Calculated properties

Crystal; System; Functional; Remark; Initial-state O 1s core-level shift (CLS) from the mean O binding energy in the defect-free film [eV]; Initial-state contribution to the O 1s binding energy shift, referenced to the same atom with no defect present [eV]
amorphous In-Ga-Zn-O (In:Ga:Zn = 2:3:1); "O atom (bonded to 2 In and 1 Ga; 3.04 Å from the defect) at an O vacancy (charge 0; the missing O was bonded to 2 In and 2 Ga; nearest metals In at 1.9 Å, Ga at 1.9 Å, Ga at 2.4 Å, In at 2.4 Å and In at 3.6 Å)"; DFT (r2SCAN); "not checked against measurements; a learned potential made the glass; with the core hole its sign may differ"; 0.15; 0.08